Rh [Fm-3m], Os migration by the vacancy mechanism, on Rh's site, paired with a vacancy of Rh; DFT (r2SCAN); QTAIM charge of Os in the ground-state configuration: 0.17 e; μ(Os) in the lowest-energy state: 0 Bohr magnetons; ground-state relaxation volume: -4.7 Å^3; shortest Os-Rh distance in the lowest-energy state: 2.65 angstrom
In_Si defect 4.5 Å beneath the Mo/Si-terminated tetragonal MoSi₂(110) surface; rev-vdW-DF2; height h of In above the top atoms of the bare surface: -4.51 angstrom; off-site displacement of In: 0.07 angstrom; nearest In–Si separation: 2.66 angstrom; nearest In–Mo separation: 2.68 angstrom; net Bader charge of In: 0.22 e; maximum relaxation distance of any host atom: 0.16 angstrom